Computed values

Calculations on the gas-phase reaction Al(N(CH3)2)2(EtCp) → Al(N(CH3)2)2 + EtCp with a collision-limit estimate on ωB97M-V//PBE0-D3(BJ) with Lindemann falloff (remark: not checked against measurements) yield a log10 of an upper bound on the rate constant in s⁻¹ (300 °C, in 100 Pa of N2) of -9.3. With rev-vdW-DF2, we obtain for CH3C(C)CH2 adsorbed on Ru(10-11) a net Bader charge on the adsorbate of -0.72 e, a work function change on adsorption (one adsorbate per 0.93 nm²) of -0.73 eV and a highest harmonic wavenumber of the adsorbate of 3007 cm-1. Calculations on one Pb atom on free-standing graphene with a divacancy whose 4 rim atoms each carry one H (at its deepest site) with r2SCAN+rVV10 yield a distance from the sheet's mid-plane of 1.52 Å, a Bader charge of Pb of 0.85 e, a Hirshfeld moment of Pb of 0.00 μB, a net spin moment of 0 μB and a shortest Pb-C distance of 2.60 Å. With TASK on r2SCAN geometries, we obtain for crystalline InGaZnO4 (R3m) at a substitutional W doping level of 3.1×10²¹/cm³ (Zn-site fraction 25%) (Ga and Zn on separate crystal planes, periodically arranged neutral dopants, cell fixed to the undoped r2SCAN one, site point group m, spin-orbit interaction omitted) (remark: not checked against measurements; another form is close in energy, and other methods may prefer it; its carriers are neither clearly free nor bound; the valence band edge is ill-defined) a mean energy of the second-lowest majority-spin W d level in the conduction band (above the valence band edge) of 4.26 eV, a bottom of the second-lowest majority-spin W d level in the conduction band (above the valence band edge) of 3.75 eV, a top of the second-lowest majority-spin W d level in the conduction band (above the valence band edge) of 4.54 eV, a filling of the second-lowest majority-spin W d level in the conduction band of 42 % and a share on W of the second-lowest majority-spin W d level in the conduction band of 55 %. Calculations on PdAl2 in Fm-3m (r2SCAN structure) with r2SCAN + SOC + Boltzmann transport with a constant mean free path (remark: the same calculation in r2SCAN missed its lab check) yield an apparent carrier density from the size of the mean Hall coefficient at 295 K of 11.6 ×10²² cm⁻³ and a Hall mobility at 295 K per nm of mean free path of 0.680 cm²/(V s). With r2SCAN, we obtain for interstitial H near the interface of amorphous Al2O3 on amorphous InGaZnO4 (0.1 Å into the amorphous Al2O3 from interface 2, bonded to 1 O at charge +1, bonded to 1 Ga at charge -1, Fermi level at the VBM of amorphous InGaZnO4, against H2 molecules) (remark: one site in one model; its depth differs with its charge; not checked against measurements) a formation energy (charge +1) of -2.52 eV. Calculations on L12 Al3Zr in Pm-3m (r2SCAN structure) with PBEsol + Boltzmann transport with a constant mean free path (remark: the same calculation in r2SCAN missed its lab check) yield an apparent carrier density from the size of the mean Hall coefficient at 295 K of 2.58 ×10²² cm⁻³ and a Hall mobility at 295 K per nm of mean free path of 2.53 cm²/(V s). Calculations on BF3 adsorbed on bare NiAl(110) (coverage 1.08 per nm², intact) with r2SCAN+rVV10 (remark: this method missed its lab check) yield an adsorption energy (negative if bound) of -0.36 eV. Calculations on the aqueous cleavage of the Ge-Si bond of GeH(GeH3)2-SiH3 (a cluster model of SiGe) by F⁻ (3 further explicit waters, etchant at 1 mol/L, direct path with no adduct) with PBE0-D3(BJ)/SMD//B3LYP-D4 (remark: this method missed its lab check; no saddle was found, so a constrained structure stands in for it) yield a Gibbs energy of the first transition state relative to the separated reactants (Ge-F forms and Ge-Si breaks, 25 °C) of 178.6 kJ/mol and a Gibbs energy of the second transition state relative to the separated reactants (Ge-O forms, 25 °C) of 181.1 kJ/mol. Calculations on Mn on In's site in zinc-blende InP in F-43m (charge -1, 5 unpaired electrons, no free-carrier scattering, 1e20 defects/cm³) with PBEsol (partly with r2SCAN force constants) + T-matrix and Boltzmann transport (remark: the same calculation in r2SCAN missed its lab check on dopants that give free carriers; leaves out scattering by the defect's spin or reorientation; the change in the bonds probably reaches beyond the atoms calculated) yield a lattice thermal conductivity at 300 K (with only the defect's mass change) of 34.5 W/(m K). With DD-RSH-CAM, we obtain for N at an interstitial site (N_i) in orthorhombic GeAsSe in Pnna (remark: a lower state may be missing; this method missed its lab check) a transition level above valence band (+1/0) of 0.74 eV, a transition level below conduction band (+1/0) of 1.74 eV, a transition level above valence band (0/-1) of 1.66 eV and a transition level below conduction band (0/-1) of 0.82 eV. Calculations on the gas-phase ion-pair formation e⁻ + MoO2Cl2(OMe2) → MoOCl2(OMe2)⁺ + O⁻ + e⁻ with ωB97M-V//ωB97X-D3(BJ) (remark: not checked against measurements) yield a thermochemical threshold energy at 0 K of 11.42 eV. With optB88-vdW//r2SCAN+rVV10, we obtain for an inhibitor layer of acetylacetone (enol) (bound by Hacac → C5H7O2* + ½ H2) on bare Mo(110) (1.54 nm² cell) (remark: r2SCAN+rVV10 missed its lab check on layers' densities and losses; this form may be reached only by further steps) a saturation coverage (until sites run out or further molecules gain over 2.0 eV less than the first) of 3.3 molecules per nm². With ωB97X-D3(BJ), we obtain for the gas-phase reaction WF6 + SiF(OH)(OSiH3)2 → W(OSiF(OSiH3)2)F5 + HF (second reactant: a molecular model of a silanol beside a fluoride; surface modeled: silica) a W-F distance (reacting bond in the first reactant) of 1.84 Å, a W-F Mayer bond order (reacting bond in the first reactant) of 1.09, a Hirshfeld charge on the W in the first reactant of 0.99 e, a H-O distance (reacting bond in the second reactant) of 0.96 Å and a H-O Mayer bond order (reacting bond in the second reactant) of 0.93. With ωB97M-V/SMD//B3LYP-D4, we obtain for the cleavage of the Ge–O bond by aqueous HF2⁻ in the Ge(OH)2F-OGe(OH)3 cluster model of GeO2 (associative attack at 1 molar etchant, with 3 more water molecules included explicitly) (remark: this method missed its lab check) a Gibbs energy of the reactant complex relative to the separated reactants (25 °C) of 9.4 kJ/mol, a Gibbs energy of the first transition state relative to the separated reactants (Ge-F forms and H transfer, 25 °C) of 11.0 kJ/mol, a Gibbs energy of the first intermediate relative to the separated reactants (adduct, 25 °C) of -26.9 kJ/mol, a Gibbs energy of the second transition state relative to the separated reactants (Ge-F forms and H transfer, 25 °C) of 6.1 kJ/mol, a Gibbs energy of the second intermediate relative to the separated reactants (adduct, 25 °C) of -13.0 kJ/mol and a Gibbs energy of the third intermediate relative to the separated reactants (adduct, 25 °C) of -15.9 kJ/mol. Calculations on the fourth transition state in the aqueous cleavage of the Si-N bond of Si(OSiH3)2(NH2)-NHSiH3 (a cluster model of silicon oxynitride) by HF (3 further explicit waters, etchant at 1 mol/L, associative path; at this point: Si-N breaks) with ωB97M-V/SMD//B3LYP-D4 yield a Si-N Wiberg bond order (bond to the leaving group) of 0.12, an intrinsic atomic orbital charge on the central Si of 1.86 e and an intrinsic atomic orbital charge on the leaving N of -0.98 e. With HSE06-D3(BJ)//r2SCAN+rVV10, we obtain for the reaction P (adatom) + Si (top layer) → P (top layer) + Si (adatom) (an adatom's exchange into the top layer) on bare Si0.5Ge0.5(001)-2×1 surface, epitaxially strained to silicon (−2.0%) (periodic surface cell, 2.36 nm²) (remark: not checked against measurements; one random arrangement of the alloy) a reaction energy of 0.27 eV and a reaction energy (to the product, at the best site found) of 0.04 eV. With ωB97M-V//ωB97X-D3(BJ), we obtain for the gas-phase dissociative electron attachment e⁻ + InCl2(OMe) → InCl2⁻ + OCH3 (remark: not checked against measurements) a thermochemical threshold energy at 0 K of -0.47 eV. Calculations on the Fe–Kr pair (neutral atoms, isolated) (lowest potential curve found, separated-atom asymptote set to zero) with scalar-relativistic ωB97M-V (remark: not checked against measurements) yield an interaction energy (2 Å apart) of 2.354 eV, an interaction energy (2.2 Å apart) of 1.309 eV, an interaction energy (2.4 Å apart) of 0.831 eV, an interaction energy (2.6 Å apart) of 0.546 eV, an interaction energy (2.8 Å apart) of 0.344 eV and an interaction energy (3 Å apart) of 0.203 eV. Calculations on Hf-site Co (Co_Hf) in monoclinic hafnium oxide (charge +1, spin 1, about C1 symmetry, nucleus: Hf with 7 O at 2.03 to 2.37 Å, 4.1 Å from the atom with the most spin) with r2SCAN on HSE06 geometries (remark: a lower, rearranged state exists; the ground state is unsure) yield a net spin on the atom (in its Voronoi cell) of -0.009 electrons. With optB88-vdW//rev-vdW-DF2, we obtain for the dissociation of adsorbed Al(CH3)3F into adsorbed Al(CH3)3 and F on the Al/Ir-terminated IrAl(110) surface (remark: the same calculation in rev-vdW-DF2 missed its lab check) an activation barrier from the adsorbed reactant of 1.79 eV. Calculations on Ni2ScAl in Fm-3m with RPBE + Boltzmann transport with electron-phonon scattering (remark: the same calculation in r2SCAN missed its lab check on Hall coefficients for a constant mean free path) yield an ordinary weak-field Hall coefficient at 295 K (negative if electron-like) of 1.49 ×10⁻¹⁰ m³/C and a phonon-limited Hall mobility at 295 K of 11 cm²/(V s). With ωB97M-V/SMD//B3LYP-D4 with 12 explicit outer waters, we obtain for the aqueous species Cr(H2PO4)(H2O)5²⁺ (octahedral, quartet, ligand bound by 1 phosphoryl O, protonated at phosphoryl O ×2; ligand, in any protonation state: phosphate) a total intrinsic atomic orbital charge on the outer waters of 0.84 e. With optB88-vdW//rev-vdW-DF2, we obtain for cyclo[CCCH2CHCCCHCH2]_ad → CCHCH2CCCH2CHC_ad on the (211) surface of Rh (remark: the same calculation in rev-vdW-DF2 missed its lab check) an activation barrier from the adsorbed reactant of 0.95 eV.